DFT results

At the RPBE//rev-vdW-DF2 level, Co–NO bond cleavage in adsorbed Co(NO), giving Co* + NO*, on Co(0001) (remark: this method puts whole depositions too far uphill; a ligand is bound by another atom than usual) shows a ΔE$_{rxn}$ (species adsorbed separately) of -0.22 eV.
At the PW6B95-D3(BJ)//ωB97X-D3(BJ) level, an intermediate of the gas-phase ligand exchange AlF3 + AlH(CH3)2 → AlHF2 + Al(CH3)2F (singlet, with both the old and the new bonds) (remark: not checked against measurements) shows a relative enthalpy at 298 K (vs. separated reactants) of -178.8 kJ mol⁻¹.
At the TASK level, an O vacancy with added N near the interface of SiO2 on Si0.5Ge0.5(001) strained to Si (depth in Si$_{0.5}$Ge$_{0.5}$ = 0.3 Å, relative to interface 1) (remark: one site in one model; shallow levels aren't counted) shows a charge state stable throughout the band gap of Si$_{0.5}$Ge$_{0.5}$ of -1 e.
At the HSE06 (partly with r2SCAN force constants) + T-matrix and Boltzmann transport level, Ba on C's site in 3C-SiC (F-43m) (charge +4, no free-carrier scattering, 1e20 defects/cm³) (remark: the same calculation in r2SCAN missed its lab check on dopants that give free carriers; the defect's scattering is probably a little low; from a small supercell, whose images affect the defect strongly) shows a mode-averaged phonon-defect scattering rate at ν = 2 THz of 310 ns⁻¹, a mode-averaged phonon-defect scattering rate at ν = 3 THz of 19 ns⁻¹, a mode-averaged phonon-defect scattering rate at ν = 4 THz of 18 ns⁻¹, a mode-averaged phonon-defect scattering rate at ν = 6 THz of 51 ns⁻¹, a mode-averaged phonon-defect scattering rate at ν = 8 THz of 190 ns⁻¹ and a mode-averaged phonon-defect scattering rate at ν = 12 THz of 220 ns⁻¹.
According to RPBE on r2SCAN geometries, carbon on the silicon sublattice at the (110) stacking fault in WSi$_2$ (tungsten silicide) (I4/mmm) (fault vector 1/4[1-11]) (remark: not checked against measurements; a lower structure may be missing) has an E$_{seg}$ at the site nearest the fault plane, negative for binding of 0.016 eV and a ΔE$_{seg}$ (most favorable site near the fault, negative = segregation favored) of -0.134 eV.
According to r2SCAN+rVV10 on rescaled rev-vdW-DF2 geometries, Pt in place of one Al atom 2.3 Å below the Al-terminated θ-CuAl2(001) surface (remark: the same calculation in rev-vdW-DF2 missed its lab check on pure metals) has an energy to replace one aluminum atom with platinum using the elemental solids as reservoirs of -1.17 eV and an E$_{segr}$ from a like site at 4.7 Å depth to this site (negative if exothermic) of -0.08 eV.
According to r2SCAN+rVV10, the Pt(111) surface carrying 3.7 adsorbed hydrogen atoms per nm², with no termination before adsorption (surface area of 0.80 nm² per cell) (remark: r2SCAN+rVV10's magnetism here may be an artefact) has a number of broken back bonds per cell of 0.0.
At the HSE06 on r2SCAN geometries level, an In atom (bonded to 5 O at 2.10 to 2.28 Å) in low-density amorphous InGaZnO$_4$ (5.53 g/cm³) (quenched sample no. 5, free of defects) (remark: such values missed their lab check, which had only other elements; a learned potential made the glass) shows a ¹¹⁵In quadrupolar coupling constant C_Q of -198 MHz.
According to r2SCAN, ZrO$_2$ (Pca2₁) doped with Sn at 25% of the cation sublattice (zero external stress, one Zr$_{24}$Sn$_8$O$_{64}$ SQS supercell, one domain, index 1 for the long axis and 3 for the polar axis, pointing along P relative to fluorite) (remark: not checked against measurements) has an elastic stiffness C$_{44}$ of 82 GPa, an elastic stiffness C$_{55}$ of 28 GPa and an elastic stiffness C$_{66}$ of 91 GPa.
According to PBE0-D3(BJ)//ωB97X-D3(BJ), the gas-phase dissociative ionization e⁻ + SiF3(OPh) → SiF2(OPh) + F⁺ + 2 e⁻ (remark: not checked against measurements) has an E$_{th}$ (thermochemical, 0 K) of 24.17 eV.
According to r2SCAN, substitutional P on the N site (P$_\text{N}$) in β-trisilicon tetranitride (P6$_3$/m) (N site with Si coordination number 3 and average bond distance 1.74 Å, supercell moment 0 μB for charge 0, 1 μB for charge -1) (remark: one charge is never the lowest (negative U); from an extrapolated curve; such values missed their lab check) has a Franck–Condon relaxation energy in charge state -1 after a vertical transition from charge state 0 of 1.51 eV and an electron–phonon coupling strength (Huang–Rhys factor) in charge state -1, from the geometry of charge state 0 of 28.
According to LDA, TiO$_2$ anatase (film orientation: (101), biaxial strain: +2%, SG: C2/m) (remark: not checked against measurements) has a strain-induced energy change ΔE from the zero-stress state of 24.9 meV per formula unit and an average in-plane normal stress (positive in tension) of 5.8 GPa.
According to rev-vdW-DF2, an ordered monolayer of the thiol C11H24S (R-SH → RS* + ½ H2, R = undecyl) on clean Mo(110) (remark: not checked against measurements; a small difference, which magnifies errors) has a reaction energy ΔE$_r$ per molecule inserted into the monolayer (from 3.58 to 4.09 molecules/nm², negative if downhill) of -3.0 eV and a reaction energy ΔE$_r$ per molecule inserted into the monolayer (from 4.09 to 4.77 molecules/nm², negative if downhill) of -2.9 eV.
According to optB88-vdW//rev-vdW-DF2, the reaction Mo(NH2)Br* → Mo(NH)Br* + H* on Mo/N-terminated β-Mo2N(001) (remark: this method puts whole depositions too far uphill; the program warned about an electronic state) has a ΔE$_{rxn}$ (species adsorbed separately) of 0.01 eV.
At the LAK + defect scattering theory level, Cl on Si's site in RhSi (Pnma) (remark: not checked against measurements; only the initial slope, as a whole at.% may add far less) shows an average residual resistivity per at.% over crystal directions, dilute limit of 245 μΩ cm per at.%.
At the r2SCAN ΔSCF level, the complex formed by H in an interstitial position and substitutional Zn (H$_\text{i}$–Zn$_\text{Si}$) in diamond cubic elemental silicon (Fd-3m) (charge -1, atom: Si with 1 Zn at 2.31 Å and 3 Si at 2.33 to 2.34 Å, 2.3 Å from the defect) (remark: such values missed their lab check; one k-point can split like atoms by about 0.3 eV; the frozen core may make Si's shifts 10 to 20% too large) shows a ΔE$_B$(Si 2p) relative to the perfect crystal of -0.97 eV, a Si 2p initial-state CLS vs. defect-free bulk of -0.97 eV and a screening contribution to the Si 2p binding-energy shift with respect to the pristine crystal of 0.00 eV.